formula	space group	system	theory	remark	result
amorphous Ga-Zn mixed oxide with a molar Ga-to-Zn ratio of 5:1	-	O atom (bonded to 3 Ga; 3.06 Å from the defect) at interstitial H (charge +1; as a hydroxyl; nearest metals Ga at 2.5 Å, Ga at 2.6 Å, Ga at 3.1 Å, Ga at 3.4 Å and Ga at 3.5 Å)	HSE06 on r2SCAN geometries	such values missed their lab check; a learned potential made the glass	nuclear quadrupole coupling constant C_Q of ¹⁷O 5.05 MHz
diamond (C)	-	O_C–V_C center, global-minimum configuration found for each charge state	HSE06	-	(+1/0) level relative to the valence band maximum 1.73 eV; d(E_T − E_V)/dp, +1/0 level -2 meV/GPa; ∂(E_CBM − ε(+1/0))/∂P 7 meV/GPa
c-In2O3	-	Hf_In–F_i center, charge +1, spin 1/2, on the In site with 6 O at a mean 2.19 Å, about C1 symmetry, nucleus: F with 1 Hf at 2.07 Å, 1 In at 2.17 Å and 1 O at 2.23 Å, part of the defect, 2.23 Å from the atom with the most spin	PBEsol on HSE06 geometries	a lower, rearranged state exists; in a test radical the isotropic part was over 25% off the all-electron value	¹⁹F isotropic hyperfine interaction A_iso 73.3 MHz; ¹⁹F dipolar hyperfine coupling T (A∥ = A_iso + 2T) 170 MHz
the reaction Ir(cyclo[C(CH2)CHCHCHCH])* → Ir* + cyclo[C(CH2)CHCHCHCH]* on Ir(211)	-	-	harmonic transition-state theory on RPBE//rev-vdW-DF2	an adsorbate's ring lies on the surface, and has nearly left its metal	decadic logarithm of the forward rate coefficient in s⁻¹ at 200 °C 0.8; decadic logarithm of the forward rate coefficient in s⁻¹ at 300 °C 3.0; decadic logarithm of the forward rate coefficient in s⁻¹ at 400 °C 4.5
single C-for-Ti substitution in the uppermost atomic plane of Ti(0001)	-	carbon relaxes away from the ideal site	r2SCAN+rVV10 on rescaled rev-vdW-DF2 geometries	the same calculation in rev-vdW-DF2 missed its lab check on pure metals; magnetic, but relaxed without spin	substitution energy E_subst with CH4 gas minus 2 H2 as the C source and solid Ti as the Ti sink 0.74 eV
the gas-phase dissociative electron attachment e⁻ + GaMe3(py) → GaMe2(py) + CH3⁻	-	py: pyridine	ωB97M-V//ωB97X-D3(BJ)	not checked against measurements	thermochemical onset at 0 K 3.04 eV
amorphous InGa3Zn2O8 with an amorphous HfO2 overlayer	-	O vacancy with 2 N in place of 2 O beside it (charge +6; 0.5 Å into the amorphous InGa3Zn2O8 from the interface; nearest its centre are N at 0.6 Å, N at 0.8 Å and O at 1.6 Å) in a stack	PBEsol on HSE06 geometries	atoms' shifts narrowly missed their lab check; one small model of the interface; includes a wider rearrangement of the stack; an unsure alignment; atoms move off their sites; the defect has rebonded away from its first site	initial-state O 1s XPS shift produced by the defect at a single atomic site 3.1 Å from its center 1.25 eV; initial-state Zn 2p XPS shift produced by the defect at a single atomic site 3.2 Å from its center 0.70 eV; initial-state O 1s XPS shift produced by the defect at a single atomic site 3.3 Å from its center -0.20 eV; defect-induced O 1s BE shift without final-state effects (one atom 3.5 Å from the defect center, lower signed value of the 2 site types there) 0.70 eV; defect-induced initial-state O 1s binding-energy shift for one atom 3.5 Å from the defect center (higher-valued of 2 site types at that distance) 1.41 eV; defect-induced initial-state O 1s binding-energy shift averaged over 2 atoms 3.6 Å from the defect center (lower-valued of 2 site types at that distance) 0.33 eV
hexagonal Ta5N6	No. 193	bound C–vacancy pair, with the vacancy on the Ta site,, the lowest of the inequivalent Ta sites, C next to 1 N, host N/Ta displaced off the lattice sites	PBEsol on rescaled r2SCAN geometries	not checked against measurements; the real crystal is probably full of vacancies, unlike this ideal one; a site further from the vacancy may bind it more	binding energy E_b between the vacancy and the C interstitial (zero-point vibrations omitted, positive if binding is favourable) -0.35 eV; vacancy trap binding energy for the carbon interstitial (attraction positive, r2SCAN ZPVE included) -0.35 eV
tetragonal (P42/nmc) ZrO2 with La on 6.25% of the cation sites and H on 3.12% of the anion sites	-	stress-free, one quasi-random Zr30La2O62H2 cell	HSE06 on r2SCAN+rVV10 geometries	not checked against measurements	highest occupied electronic level measured from that of the polar Pca2_1 structure, with energies lined up at the anions 0.24 eV; CBO with respect to the polar Pca21 phase, aligned at the anions 0.14 eV
the gas-phase ion-pair formation e⁻ + Co(CO)2(NO)(NCMe) → Co(CO)2(NCMe)⁺ (rearranged) + NO⁻ + e⁻	-	NCMe: acetonitrile	r2SCAN-D4//ωB97X-D3(BJ)	not checked against measurements	thermochemical onset at 0 K 8.41 eV
amorphous In-Ga oxide (In:Ga = 1:1)	-	metal with a share of the trapped electrons at interstitial H (charge -1; with two electrons trapped on metals)	LAK ΔSCF on r2SCAN geometries	not checked against measurements; a learned potential made the glass; without the cell's charged background, about 0.2 eV higher per unit of positive charge; some sites may ionize in a larger cell; some sites aren't minima in HSE06; most sites include a lasting rearrangement of the glass; most sites are probably less stable than at charge +1	mean In 3d core-level binding-energy shift over 47 In sites (relative to the In mean in the defect-free film) -0.45 eV; lowest In 3d binding energy shift among 47 In sites with respect to the In average in the defect-free film -1.04 eV; In 3d chemical shift with respect to the average In 3d binding energy in the defect-free film, highest of 47 sites where that atom is indium 0.03 eV; average In 3d binding energy shift of the 8 In atoms coordinated by 3 O, with respect to the In average in the defect-free film -0.62 eV; average In 3d binding energy shift of the 26 In atoms coordinated by 4 O, with respect to the In average in the defect-free film -0.39 eV; average In 3d binding energy shift of the 11 In atoms coordinated by 5 O, with respect to the In average in the defect-free film -0.44 eV
hydroxylated (-111) surface of monoclinic ZrO2 with 4.5 bridging OH groups per nm²	-	O atom (bonded to C, and to Zr of the surface) of intact adsorbed CoCp(CO)2, surface coverage 0.75 nm⁻²	PBEsol ΔSCF on r2SCAN+rVV10 geometries	not checked against measurements; less sure, as electrons probably drifted into a level that the hole pulls down	core-level O 1s binding-energy shift (relative to O bonded to C in gaseous CoCp(CO)2) -0.42 eV